Relaxed structures from a DFT study of V on Si's site at the Si core of the basal 90° Shockley partial in SiC (P63mc)

They can include metastable forms and reference structures, such as a clean host or a free molecule. Learned potentials proposed many of the starting structures, and made any amorphous part.

The defect in the dipole's cell (C448Si447V, net moment 1 μB), relaxed in r2SCAN:
896
Lattice="19.5304 -20.1947 -1.4829 17.7455 20.1947 1.5496 0 0 12.3107" pbc="T T T"
C 7.011 -2.979 -0.085
Si 5.333 -2.253 -0.105
C 19.105 -17.97 -0.038
Si 20.903 -17.345 -0.038
C 20.985 -15.451 -0.013
C 15.69 -15.424 -0.018
Si 17.464 -14.801 -0.011
Si 22.777 -14.827 -0.005
C 17.5 -12.908 0.011
C 22.815 -12.921 0.022
Si 15.737 -12.276 0.012
Si 21.042 -12.287 0.02
Si 26.389 -12.314 0.046
C 10.43 -10.413 0.023
C 15.736 -10.396 0.032
C 21.052 -10.391 0.04
Si 13.963 -9.778 0.032
Si 19.272 -9.76 0.04
Si 24.619 -9.748 0.05
C 8.648 -7.951 0.004
Si 10.42 -7.356 0.037
C 31.812 -5.316 0.027
Si 6.935 -4.852 -0.034
Si 28.179 -4.576 0.037
C 33.736 -2.81 -0.009
C 28.169 -2.601 0.002
Si 31.967 -2.149 -0.024
C 26.399 -10.396 0.052
C 13.941 -7.9 0.051
C 19.25 -7.864 0.061
C 24.616 -7.831 0.066
C 29.973 -7.824 0.052
Si 15.696 -7.258 0.061
Si 21.022 -7.231 0.067
Si 26.399 -7.178 0.068
C 10.412 -5.507 0.061
C 15.644 -5.375 0.087
C 20.967 -5.34 0.09
C 26.383 -5.256 0.083
Si 12.139 -4.819 0.085
Si 17.391 -4.727 0.093
Si 22.736 -4.695 0.098
C 12.083 -2.934 0.134
C 17.276 -2.835 0.118
C 22.62 -2.802 0.129
Si 15.481 -2.219 0.127
Si 20.792 -2.187 0.123
Si 26.227 -2.078 0.135
C 20.576 -0.303 0.143
Si 18.768 0.323 0.133
Si 10.32 -2.407 0.157
C 15.254 -0.333 0.155
Si 13.426 0.279 0.2
Si 24.032 0.35 0.203
C 25.843 -0.215 0.309
C 9.897 -0.573 0.452
C 8.309 -0.558 1.1
C 29.618 -0.193 1.303
C 4.437 -2.875 1.446
Si 7.89 -2.391 1.441
Si 2.714 -2.214 1.448
C 2.932 -0.318 1.409
Si 4.76 0.293 1.363
Si 31.411 0.388 1.423
C 4.939 2.184 1.428
Si 6.778 2.768 1.437
Si 18.247 -17.333 1.503
C 23.658 -15.471 1.53
C 18.33 -15.441 1.524
Si 14.834 -14.777 1.525
Si 20.112 -14.812 1.53
C 14.858 -12.894 1.547
Si 13.092 -12.272 1.549
Si 7.767 -7.35 1.536
C 7.779 -5.494 1.52
C 30.998 -2.758 1.529
Si 34.67 -2.185 1.523
Si 29.208 -2.05 1.501
C 34.881 -0.291 1.485
Si 36.685 0.333 1.497
C 31.587 2.276 1.494
Si 33.362 2.882 1.508
Si 28.163 3.017 1.52
C 6.82 4.677 1.494
C 28.178 4.865 1.537
Si 29.949 5.45 1.536
Si 10.43 10.439 1.544
C 15.8 12.31 1.53
C 21.1 12.283 1.533
Si 17.584 12.932 1.526
Si 22.872 12.887 1.533
Si 12.242 12.976 1.528
C 17.644 14.825 1.504
C 22.908 14.764 1.51
Si 14.099 15.486 1.502
Si 19.435 15.452 1.499
C 19.555 17.349 1.467
Si 17.811 17.996 1.468
C 20.152 -12.913 1.554
C 25.489 -12.945 1.577
Si 18.384 -12.283 1.554
Si 23.713 -12.295 1.567
C 13.088 -10.406 1.566
C 18.389 -10.394 1.575
C 23.725 -10.389 1.584
Si 11.314 -9.805 1.564
Si 16.614 -9.765 1.575
Si 21.942 -9.755 1.583
Si 27.291 -9.747 1.595
C 11.302 -7.944 1.576
C 16.588 -7.875 1.596
C 21.928 -7.851 1.603
C 27.296 -7.818 1.603
Si 13.054 -7.297 1.592
Si 18.352 -7.243 1.603
Si 23.707 -7.21 1.609
Si 29.079 -7.17 1.59
C 13.019 -5.424 1.62
C 18.294 -5.355 1.627
C 23.665 -5.311 1.63
C 29.092 -5.235 1.578
Si 9.542 -4.917 1.601
Si 14.752 -4.752 1.63
Si 20.053 -4.714 1.634
Si 30.924 -4.659 1.563
Si 25.445 -4.647 1.633
C 10.509 2.085 1.649
Si 12.303 2.77 1.649
Si 17.698 2.837 1.643
C 12.236 4.673 1.605
C 17.613 4.726 1.613
C 22.92 4.759 1.61
Si 8.627 5.288 1.561
Si 14.02 5.332 1.605
Si 19.378 5.365 1.608
Si 24.666 5.421 1.59
C 8.636 7.22 1.555
C 13.991 7.24 1.579
C 19.339 7.258 1.583
C 24.644 7.298 1.574
C 29.956 7.319 1.556
Si 12.204 7.865 1.57
Si 17.558 7.88 1.579
Si 22.87 7.893 1.577
Si 28.183 7.924 1.559
C 12.206 9.779 1.551
C 17.55 9.771 1.557
C 22.857 9.765 1.561
Si 15.776 10.408 1.551
Si 21.089 10.396 1.555
Si 26.397 10.38 1.563
C 9.557 -3.087 1.666
C 14.651 -2.859 1.663
C 19.933 -2.821 1.659
C 25.351 -2.746 1.672
Si 12.867 -2.26 1.683
Si 18.125 -2.201 1.659
Si 23.484 -2.163 1.676
C 17.919 -0.316 1.673
C 23.214 -0.289 1.733
Si 16.105 0.309 1.685
Si 21.415 0.338 1.689
C 15.936 2.202 1.652
C 21.233 2.228 1.66
C 26.448 2.343 1.728
Si 22.972 2.875 1.662
C 12.576 -0.377 1.765
Si 10.704 0.186 1.892
Si 26.632 0.515 1.915
Si 7.492 0.207 2.747
Si 28.839 0.54 2.817
C 5.62 -0.36 2.873
C 19.106 -17.97 3.039
Si 20.903 -17.345 3.04
Si 6.934 -4.852 3.044
C 7.011 -2.979 2.993
Si 5.333 -2.253 2.973
C 32.238 -0.262 2.974
Si 2.074 0.321 2.956
Si 34.037 0.349 3.019
C 7.685 2.105 2.967
C 2.242 2.213 2.979
C 34.207 2.239 3.044
C 29.011 2.39 3.04
Si 4.057 2.826 2.974
Si 30.769 2.943 3.042
Si 5.931 5.333 3.034
C 14.976 14.842 3.044
C 20.289 14.807 3.043
Si 22.07 15.422 3.039
Si 16.779 15.466 3.039
C 16.896 17.363 3.012
C 20.985 -15.451 3.065
C 15.691 -15.425 3.06
Si 17.464 -14.801 3.066
Si 22.777 -14.827 3.072
C 17.5 -12.908 3.089
C 22.815 -12.921 3.1
Si 15.737 -12.276 3.09
Si 21.042 -12.287 3.097
Si 26.389 -12.314 3.124
C 10.429 -10.416 3.099
C 15.737 -10.396 3.109
C 21.052 -10.391 3.117
C 26.399 -10.396 3.13
Si 13.963 -9.779 3.109
Si 19.272 -9.76 3.118
Si 24.619 -9.748 3.128
C 8.648 -7.951 3.081
C 13.941 -7.9 3.128
C 19.25 -7.864 3.139
C 24.615 -7.831 3.144
C 29.973 -7.824 3.13
Si 10.42 -7.356 3.114
Si 15.696 -7.258 3.138
Si 21.022 -7.232 3.145
Si 26.399 -7.178 3.145
C 10.412 -5.507 3.139
C 31.813 -5.316 3.104
Si 28.179 -4.576 3.116
C 33.736 -2.811 3.068
C 28.169 -2.603 3.082
Si 31.968 -2.15 3.053
Si 9.544 2.693 3.139
C 9.528 4.627 3.119
C 25.543 4.829 3.135
C 30.813 4.816 3.069
Si 11.32 5.297 3.134
Si 16.708 5.354 3.146
Si 22.028 5.382 3.146
Si 27.299 5.464 3.086
C 11.31 7.221 3.111
C 16.67 7.252 3.121
C 21.995 7.268 3.12
C 27.295 7.325 3.095
Si 9.531 7.866 3.095
Si 14.884 7.873 3.115
Si 20.219 7.884 3.118
Si 25.52 7.911 3.108
C 9.537 9.789 3.084
C 14.882 9.773 3.093
C 20.207 9.767 3.097
C 25.511 9.772 3.103
Si 13.105 10.417 3.087
Si 18.438 10.404 3.092
Si 23.738 10.385 3.096
C 13.126 12.329 3.07
C 18.457 12.3 3.069
C 23.739 12.259 3.078
Si 14.92 12.945 3.065
Si 20.234 12.918 3.067
C 15.644 -5.375 3.164
C 20.967 -5.341 3.168
C 26.383 -5.257 3.161
Si 12.139 -4.818 3.163
Si 17.391 -4.727 3.17
Si 22.736 -4.696 3.177
C 12.083 -2.933 3.211
C 17.276 -2.835 3.196
C 22.618 -2.804 3.209
Si 10.32 -2.407 3.234
Si 15.481 -2.218 3.205
Si 20.791 -2.188 3.202
Si 26.223 -2.083 3.22
C 15.254 -0.333 3.232
C 20.573 -0.305 3.223
Si 18.767 0.322 3.211
C 13.244 2.171 3.2
C 18.597 2.215 3.189
C 23.858 2.256 3.204
Si 15.017 2.818 3.186
Si 20.347 2.851 3.189
Si 25.561 2.967 3.205
C 14.934 4.71 3.15
C 20.273 4.738 3.153
Si 13.426 0.279 3.277
Si 24.043 0.365 3.282
C 25.834 -0.234 3.398
C 9.897 -0.573 3.53
C 8.309 -0.558 4.178
C 29.629 -0.198 4.385
Si 4.76 0.293 4.441
C 4.437 -2.875 4.524
Si 7.89 -2.391 4.519
Si 2.713 -2.213 4.526
C 2.932 -0.318 4.486
Si 31.416 0.385 4.502
C 4.939 2.184 4.505
Si 6.778 2.768 4.515
C 19.555 17.349 4.545
Si 17.811 17.996 4.545
C 18.008 19.892 4.518
Si 18.248 -17.333 4.58
C 23.658 -15.471 4.607
C 18.331 -15.441 4.601
Si 14.835 -14.776 4.602
Si 20.112 -14.812 4.607
C 14.858 -12.894 4.625
C 20.152 -12.913 4.631
Si 13.092 -12.271 4.625
Si 18.384 -12.283 4.632
Si 23.713 -12.295 4.645
C 13.089 -10.405 4.643
Si 11.314 -9.806 4.641
Si 7.767 -7.349 4.614
C 7.779 -5.494 4.597
Si 30.925 -4.66 4.641
C 31 -2.76 4.607
Si 34.67 -2.185 4.6
Si 29.21 -2.053 4.58
C 34.881 -0.291 4.563
Si 36.685 0.333 4.574
C 31.59 2.274 4.572
Si 33.363 2.882 4.585
Si 28.164 3.018 4.601
C 6.821 4.677 4.571
C 28.178 4.867 4.614
Si 8.627 5.288 4.639
Si 29.948 5.45 4.613
C 8.636 7.22 4.633
C 29.954 7.319 4.634
Si 12.204 7.865 4.648
Si 28.18 7.921 4.636
C 12.206 9.779 4.629
C 17.55 9.772 4.634
C 22.856 9.767 4.638
Si 10.429 10.439 4.622
Si 15.776 10.408 4.628
Si 21.088 10.397 4.633
Si 26.398 10.381 4.64
C 15.8 12.31 4.607
C 21.099 12.284 4.61
Si 17.584 12.932 4.604
Si 22.871 12.887 4.611
Si 12.242 12.975 4.606
C 17.644 14.825 4.582
C 22.908 14.764 4.587
Si 14.099 15.486 4.579
Si 19.435 15.452 4.576
C 25.489 -12.945 4.655
C 18.389 -10.394 4.652
C 23.725 -10.39 4.662
Si 16.614 -9.764 4.653
Si 21.942 -9.755 4.661
Si 27.291 -9.747 4.673
C 11.302 -7.944 4.653
C 16.588 -7.875 4.674
C 21.927 -7.852 4.681
C 27.296 -7.819 4.68
Si 13.054 -7.297 4.669
Si 18.352 -7.243 4.681
Si 23.706 -7.211 4.686
Si 29.08 -7.171 4.668
C 13.019 -5.424 4.697
C 18.294 -5.355 4.705
C 23.664 -5.313 4.708
C 29.093 -5.236 4.656
Si 9.542 -4.916 4.679
Si 14.752 -4.752 4.708
Si 20.052 -4.715 4.712
Si 25.444 -4.649 4.713
C 9.557 -3.086 4.744
C 14.651 -2.859 4.741
C 19.932 -2.822 4.737
Si 18.124 -2.202 4.737
C 10.509 2.085 4.726
C 15.934 2.202 4.731
C 21.242 2.229 4.731
C 26.429 2.387 4.734
Si 12.303 2.77 4.726
Si 17.696 2.837 4.722
Si 22.979 2.876 4.732
C 12.236 4.673 4.683
C 17.612 4.727 4.691
C 22.918 4.761 4.689
Si 14.02 5.332 4.682
Si 19.377 5.366 4.687
Si 24.661 5.433 4.671
C 13.991 7.24 4.657
C 19.338 7.259 4.661
C 24.642 7.302 4.651
Si 17.558 7.88 4.656
Si 22.868 7.895 4.655
C 25.348 -2.752 4.754
Si 12.867 -2.26 4.76
Si 23.484 -2.16 4.753
C 12.576 -0.377 4.843
C 17.917 -0.317 4.751
C 23.215 -0.282 4.806
Si 16.104 0.309 4.763
Si 21.414 0.337 4.766
Si 10.704 0.186 4.97
Si 26.623 0.541 4.97
Si 7.492 0.207 5.825
Si 28.836 0.547 5.884
C 5.62 -0.36 5.951
Si 2.074 0.321 6.034
C 7.685 2.105 6.045
C 19.105 -17.97 6.117
Si 20.903 -17.345 6.118
C 20.985 -15.451 6.143
C 15.693 -15.424 6.136
Si 17.466 -14.801 6.143
Si 6.935 -4.852 6.122
C 7.011 -2.979 6.07
C 33.737 -2.811 6.146
Si 5.333 -2.253 6.05
Si 31.969 -2.15 6.131
C 32.241 -0.263 6.054
Si 34.039 0.349 6.097
C 2.242 2.213 6.057
C 34.21 2.239 6.121
C 29.013 2.393 6.115
Si 4.057 2.826 6.052
Si 30.771 2.943 6.117
C 30.814 4.817 6.145
Si 5.931 5.333 6.111
C 13.126 12.329 6.147
C 18.457 12.3 6.147
Si 14.92 12.945 6.143
Si 20.234 12.919 6.145
C 14.976 14.841 6.122
C 20.289 14.808 6.121
Si 22.07 15.422 6.117
Si 16.779 15.466 6.117
C 16.896 17.363 6.09
Si 22.777 -14.827 6.15
C 17.501 -12.908 6.166
C 22.815 -12.921 6.177
Si 15.738 -12.275 6.167
Si 21.042 -12.287 6.175
Si 26.389 -12.314 6.201
C 10.429 -10.414 6.176
C 15.737 -10.396 6.187
C 21.052 -10.391 6.195
C 26.399 -10.396 6.208
Si 13.964 -9.778 6.186
Si 19.272 -9.76 6.196
Si 24.619 -9.748 6.205
C 8.648 -7.95 6.158
C 13.941 -7.899 6.206
C 19.25 -7.864 6.216
C 24.616 -7.832 6.222
C 29.973 -7.824 6.208
Si 10.421 -7.355 6.191
Si 15.696 -7.258 6.216
Si 21.022 -7.232 6.223
Si 26.399 -7.179 6.223
C 10.412 -5.506 6.216
C 15.644 -5.375 6.242
C 20.967 -5.34 6.246
C 26.384 -5.258 6.239
C 31.813 -5.317 6.183
Si 12.139 -4.818 6.24
Si 17.391 -4.728 6.248
Si 28.179 -4.576 6.193
C 28.169 -2.602 6.158
Si 9.544 2.693 6.217
C 9.528 4.627 6.196
C 14.934 4.71 6.228
C 20.273 4.738 6.23
C 25.543 4.834 6.209
Si 11.32 5.297 6.212
Si 16.708 5.354 6.224
Si 22.027 5.383 6.223
Si 27.299 5.467 6.163
C 11.31 7.221 6.189
C 16.67 7.253 6.199
C 21.994 7.269 6.198
C 27.294 7.328 6.173
Si 9.531 7.866 6.173
Si 14.884 7.873 6.193
Si 20.218 7.884 6.196
Si 25.519 7.915 6.185
C 9.537 9.789 6.161
C 14.882 9.773 6.171
C 20.207 9.768 6.175
C 25.511 9.775 6.18
Si 13.105 10.417 6.165
Si 18.438 10.404 6.169
Si 23.738 10.387 6.174
C 23.739 12.26 6.155
Si 22.736 -4.695 6.254
C 12.084 -2.933 6.289
C 17.276 -2.835 6.274
C 22.618 -2.802 6.286
Si 10.32 -2.407 6.312
Si 15.48 -2.219 6.282
Si 20.791 -2.188 6.279
Si 26.224 -2.077 6.293
C 15.253 -0.334 6.31
C 20.573 -0.305 6.299
Si 18.767 0.322 6.289
C 13.243 2.171 6.279
C 18.601 2.215 6.265
C 23.863 2.26 6.274
Si 15.017 2.818 6.264
Si 20.351 2.851 6.262
Si 25.566 2.973 6.253
Si 13.426 0.279 6.355
Si 24.046 0.368 6.357
C 25.842 -0.222 6.465
C 9.897 -0.573 6.608
C 8.309 -0.558 7.256
C 29.622 -0.195 7.458
Si 4.76 0.293 7.518
C 4.437 -2.875 7.601
Si 7.89 -2.391 7.596
Si 2.713 -2.213 7.604
C 2.932 -0.318 7.564
C 34.881 -0.291 7.642
Si 31.414 0.386 7.577
C 4.939 2.184 7.583
C 31.596 2.275 7.645
Si 6.778 2.768 7.593
C 6.82 4.677 7.649
C 19.555 17.35 7.622
Si 17.811 17.996 7.623
C 18.008 19.892 7.596
Si 18.247 -17.333 7.659
C 23.658 -15.471 7.685
C 18.33 -15.441 7.68
Si 14.838 -14.774 7.679
Si 20.112 -14.812 7.685
C 14.86 -12.892 7.702
C 20.152 -12.913 7.709
C 25.489 -12.945 7.732
Si 13.094 -12.27 7.702
Si 18.384 -12.283 7.71
Si 23.713 -12.295 7.722
C 13.089 -10.404 7.72
C 18.389 -10.394 7.73
C 23.725 -10.39 7.739
Si 11.314 -9.804 7.718
Si 16.614 -9.764 7.73
Si 21.942 -9.755 7.739
C 11.302 -7.943 7.73
Si 7.767 -7.35 7.692
Si 13.054 -7.297 7.747
Si 29.08 -7.17 7.746
C 7.779 -5.494 7.675
C 29.093 -5.236 7.733
Si 30.924 -4.659 7.718
C 30.999 -2.759 7.684
Si 34.67 -2.185 7.678
Si 29.209 -2.05 7.656
Si 36.685 0.333 7.653
Si 33.367 2.882 7.661
Si 28.17 3.023 7.672
C 28.18 4.871 7.69
Si 8.627 5.288 7.717
Si 24.661 5.437 7.744
Si 29.951 5.452 7.689
C 8.636 7.22 7.711
C 13.991 7.24 7.735
C 19.338 7.259 7.738
C 24.641 7.305 7.727
C 29.955 7.321 7.711
Si 12.204 7.865 7.726
Si 17.557 7.88 7.734
Si 22.867 7.896 7.732
Si 28.18 7.923 7.714
C 12.206 9.779 7.706
C 17.55 9.772 7.712
C 22.856 9.768 7.716
Si 10.43 10.439 7.7
Si 15.776 10.408 7.706
Si 21.088 10.398 7.71
Si 26.398 10.383 7.718
C 15.8 12.31 7.685
C 21.099 12.284 7.688
Si 17.584 12.932 7.682
Si 22.871 12.888 7.689
Si 12.242 12.975 7.684
C 17.644 14.825 7.659
C 22.908 14.764 7.665
Si 14.1 15.485 7.657
Si 19.435 15.452 7.654
Si 27.291 -9.747 7.75
C 16.588 -7.875 7.751
C 21.928 -7.851 7.758
C 27.296 -7.819 7.758
Si 18.351 -7.243 7.759
Si 23.707 -7.211 7.764
C 13.019 -5.423 7.775
C 18.294 -5.355 7.782
C 23.665 -5.312 7.785
Si 9.542 -4.917 7.757
Si 14.752 -4.752 7.785
Si 20.052 -4.715 7.789
Si 25.445 -4.647 7.789
C 9.557 -3.086 7.822
C 14.651 -2.859 7.819
C 19.932 -2.822 7.815
C 25.35 -2.747 7.828
Si 12.867 -2.26 7.838
Si 18.124 -2.202 7.814
Si 23.485 -2.158 7.828
C 17.918 -0.316 7.829
Si 16.104 0.309 7.84
Si 21.416 0.338 7.842
C 10.509 2.085 7.804
C 15.935 2.202 7.808
C 21.244 2.229 7.805
C 26.433 2.392 7.778
Si 12.303 2.77 7.804
Si 17.697 2.837 7.798
Si 22.981 2.877 7.802
C 12.236 4.673 7.761
C 17.612 4.727 7.768
C 22.919 4.762 7.765
Si 14.02 5.332 7.76
Si 19.377 5.366 7.763
C 12.576 -0.377 7.921
C 23.217 -0.28 7.881
Si 10.704 0.186 8.048
Si 26.623 0.549 8.043
Si 7.492 0.207 8.902
C 5.62 -0.36 9.029
Si 28.835 0.555 8.958
C 7.011 -2.979 9.148
Si 5.333 -2.253 9.128
C 32.237 -0.262 9.131
Si 2.074 0.321 9.112
C 7.685 2.105 9.122
C 2.242 2.213 9.135
Si 4.057 2.826 9.13
C 19.105 -17.97 9.195
Si 20.903 -17.345 9.195
C 20.985 -15.451 9.22
C 15.691 -15.424 9.215
Si 17.465 -14.801 9.222
Si 22.777 -14.827 9.228
C 17.501 -12.908 9.244
Si 15.738 -12.275 9.245
C 8.648 -7.951 9.237
Si 6.935 -4.852 9.199
C 33.736 -2.811 9.224
C 28.169 -2.601 9.235
Si 31.968 -2.149 9.209
Si 34.037 0.35 9.175
C 34.208 2.24 9.2
C 29.03 2.4 9.18
Si 30.781 2.947 9.189
C 30.819 4.82 9.221
Si 5.931 5.333 9.189
Si 27.302 5.47 9.239
C 9.537 9.789 9.239
C 14.882 9.773 9.249
Si 13.105 10.417 9.242
Si 18.438 10.404 9.247
C 13.127 12.329 9.225
C 18.457 12.3 9.224
C 23.739 12.26 9.233
Si 14.92 12.945 9.221
Si 20.234 12.919 9.222
C 14.976 14.841 9.2
C 20.289 14.808 9.198
Si 22.07 15.422 9.195
Si 16.779 15.466 9.194
C 16.896 17.363 9.168
C 22.815 -12.921 9.255
Si 21.042 -12.287 9.253
Si 26.389 -12.314 9.279
C 10.43 -10.412 9.253
C 15.737 -10.396 9.265
C 21.052 -10.391 9.273
C 26.399 -10.396 9.285
Si 13.963 -9.778 9.264
Si 19.272 -9.76 9.274
Si 24.619 -9.748 9.283
C 13.941 -7.9 9.284
C 19.25 -7.864 9.294
C 24.616 -7.831 9.299
C 29.973 -7.824 9.286
Si 10.42 -7.356 9.269
Si 15.696 -7.258 9.294
Si 21.022 -7.232 9.3
Si 26.399 -7.178 9.301
C 10.412 -5.507 9.294
C 15.644 -5.375 9.32
C 20.967 -5.34 9.323
C 26.383 -5.257 9.316
C 31.813 -5.316 9.26
Si 12.139 -4.818 9.318
Si 17.391 -4.728 9.326
Si 22.736 -4.695 9.33
Si 28.179 -4.575 9.27
C 18.602 2.215 9.341
C 23.865 2.26 9.346
Si 9.544 2.693 9.295
Si 15.018 2.818 9.341
Si 20.352 2.852 9.337
Si 25.567 2.978 9.3
C 9.528 4.627 9.274
C 14.934 4.71 9.306
C 20.273 4.738 9.307
C 25.544 4.839 9.279
Si 11.32 5.297 9.289
Si 16.708 5.354 9.302
Si 22.027 5.383 9.299
C 11.31 7.221 9.267
C 16.67 7.252 9.277
C 21.994 7.269 9.275
C 27.295 7.33 9.251
Si 9.531 7.866 9.251
Si 14.884 7.873 9.271
Si 20.218 7.884 9.273
Si 25.519 7.918 9.261
C 20.207 9.768 9.253
C 25.512 9.777 9.257
Si 23.738 10.388 9.252
C 12.083 -2.933 9.367
C 17.276 -2.835 9.351
C 22.618 -2.803 9.361
Si 10.32 -2.407 9.39
Si 15.48 -2.219 9.36
Si 20.791 -2.188 9.356
Si 26.224 -2.076 9.368
C 15.254 -0.334 9.388
C 20.574 -0.304 9.376
Si 13.426 0.279 9.433
Si 18.768 0.323 9.366
Si 24.046 0.368 9.432
C 13.244 2.171 9.356
C 25.84 -0.219 9.539
C 9.897 -0.573 9.685
C 8.309 -0.558 10.333
C 29.616 -0.191 10.535
C 2.932 -0.318 10.642
Si 4.76 0.293 10.596
Si 18.247 -17.333 10.736
C 4.437 -2.875 10.679
Si 7.89 -2.391 10.674
Si 2.714 -2.213 10.681
Si 29.208 -2.049 10.733
C 34.88 -0.291 10.719
Si 36.684 0.333 10.73
Si 31.41 0.388 10.655
C 4.939 2.184 10.661
C 31.589 2.277 10.726
Si 6.778 2.768 10.67
Si 33.363 2.883 10.741
Si 28.192 3.027 10.738
C 6.82 4.677 10.727
C 17.644 14.825 10.737
C 22.908 14.764 10.743
Si 14.099 15.486 10.735
Si 19.435 15.452 10.732
C 19.555 17.349 10.7
Si 17.811 17.996 10.701
C 18.008 19.892 10.674
C 23.658 -15.471 10.763
C 18.33 -15.441 10.757
Si 14.835 -14.776 10.758
Si 20.112 -14.812 10.763
C 14.859 -12.893 10.78
C 20.152 -12.913 10.787
C 25.489 -12.945 10.81
Si 13.093 -12.271 10.781
Si 18.384 -12.283 10.787
Si 23.713 -12.295 10.8
C 13.089 -10.405 10.799
C 18.389 -10.394 10.808
C 23.725 -10.389 10.817
Si 11.314 -9.805 10.796
Si 16.614 -9.764 10.808
Si 21.942 -9.755 10.816
Si 27.291 -9.747 10.828
C 11.302 -7.944 10.809
C 16.588 -7.875 10.829
C 21.928 -7.851 10.836
C 27.296 -7.819 10.836
Si 7.767 -7.35 10.769
Si 13.054 -7.297 10.825
Si 18.352 -7.243 10.836
Si 23.707 -7.21 10.841
Si 29.079 -7.17 10.823
C 7.779 -5.494 10.753
C 29.092 -5.235 10.811
Si 9.542 -4.917 10.834
Si 30.924 -4.659 10.796
C 30.998 -2.757 10.761
Si 34.67 -2.185 10.756
C 26.476 2.378 10.781
C 12.236 4.673 10.838
C 17.613 4.726 10.846
C 22.92 4.762 10.842
C 28.188 4.874 10.764
Si 8.627 5.288 10.794
Si 14.02 5.332 10.838
Si 19.378 5.365 10.842
Si 24.66 5.44 10.815
Si 29.955 5.455 10.764
C 8.636 7.22 10.788
C 13.991 7.24 10.812
C 19.339 7.258 10.816
C 24.64 7.311 10.798
C 29.959 7.323 10.787
Si 12.204 7.865 10.803
Si 17.558 7.88 10.812
Si 22.868 7.898 10.808
Si 28.184 7.926 10.79
C 12.206 9.779 10.784
C 17.55 9.771 10.79
C 22.855 9.769 10.794
Si 10.43 10.439 10.777
Si 15.776 10.408 10.784
Si 21.088 10.398 10.788
Si 26.398 10.381 10.796
C 15.8 12.31 10.763
C 21.099 12.284 10.766
Si 17.584 12.932 10.76
Si 22.871 12.887 10.767
Si 12.242 12.975 10.762
C 13.019 -5.424 10.853
C 18.294 -5.355 10.86
C 23.665 -5.311 10.863
Si 14.752 -4.752 10.863
Si 20.053 -4.714 10.867
Si 25.445 -4.647 10.866
C 9.557 -3.087 10.9
C 14.651 -2.859 10.896
C 19.933 -2.821 10.892
C 25.351 -2.747 10.905
Si 12.867 -2.26 10.916
Si 18.124 -2.201 10.892
Si 23.484 -2.163 10.903
C 17.919 -0.316 10.906
Si 16.105 0.309 10.918
Si 21.418 0.338 10.919
C 10.509 2.085 10.882
C 15.936 2.202 10.885
C 21.245 2.23 10.879
Si 12.303 2.77 10.882
Si 17.699 2.837 10.876
Si 22.986 2.88 10.878
C 12.576 -0.377 10.998
C 23.217 -0.289 10.954
Si 10.705 0.186 11.125
Si 26.626 0.547 11.118
Si 7.492 0.207 11.98
Si 28.833 0.552 12.04
C 5.62 -0.36 12.106
C 32.236 -0.261 12.208
Si 2.074 0.321 12.189
C 7.685 2.105 12.2
C 2.242 2.213 12.212
Si 4.057 2.826 12.208
C 16.896 17.364 12.245
Si 34.036 0.35 12.252
C 34.207 2.24 12.278
C 29.009 2.396 12.269
Si 30.77 2.946 12.273
C 30.814 4.818 12.301
C 25.558 4.888 12.343
Si 5.931 5.333 12.267
Si 27.314 5.475 12.315
C 11.31 7.221 12.344
C 27.306 7.337 12.327
Si 9.531 7.866 12.328
Si 14.884 7.873 12.348
Si 25.522 7.908 12.339
C 9.537 9.789 12.317
C 14.882 9.773 12.326
C 20.207 9.767 12.33
C 25.512 9.771 12.336
Si 13.105 10.417 12.32
Si 18.438 10.404 12.325
Si 23.739 10.385 12.33
C 13.126 12.329 12.303
C 18.457 12.3 12.302
C 23.739 12.259 12.311
Si 14.92 12.945 12.298
Si 20.234 12.919 12.3
C 14.976 14.842 12.277
C 20.289 14.808 12.276
Si 22.07 15.422 12.273
Si 16.779 15.466 12.272
C 13.244 2.171 12.433
C 18.603 2.215 12.419
C 23.79 2.211 12.442
Si 9.544 2.693 12.372
Si 15.018 2.818 12.419
Si 20.355 2.85 12.418
V 25.584 2.929 12.405
C 9.528 4.627 12.352
C 14.934 4.71 12.383
C 20.275 4.737 12.385
Si 11.32 5.297 12.367
Si 16.708 5.354 12.379
Si 22.03 5.381 12.377
C 16.671 7.252 12.354
C 21.996 7.267 12.352
Si 20.22 7.883 12.351
C 18.008 19.892 13.751
